Simulation summary

O7 Sc2 Si1 Ti1 (Cm) by GGA-PBEsol → static k value 12